compound; case; method; remark; hafnium 4f7/2 core-electron binding energy shift (ΔCEBE) from the same level in the substrate [eV]; initial-state contribution to the Hf 4f7/2 core-level shift relative to the substrate peak [eV]; Hf 4f7/2 XPS shift due to final-state effects, measured from the substrate's own peak [eV]
surface-hydroxylated m-HfO2(-111) (2.3 OH_t and 2.3 OH_br per nm²); "surface Hf atom (bonded to 6 O, and to I of the adsorbate; 1.8 Å below the adsorbate-free surface's top heavy atom; one of 2 alike) beside reacted SiI4 (split into I3Si (on Hf and O) and I (on Hf)), areal coverage of 0.76 per square nanometer"; r²SCAN ΔSCF on r²SCAN+rVV10 geometries; "its lab check passed, but had no case like this; other products may be lower; less sure for a transition metal in a compound"; -0.02; 0.06; -0.08